Calculated properties

rhombohedral GaAlAsSb in No. 160 by PBEsol (remark: without LO-TO splitting) → highest phonon wavenumber at q = 0 (without LO–TO splitting) 322 cm⁻¹
GeCTe4 in C2, at 1 GPa by PBE → mean atomic volume 32 Å³ per atom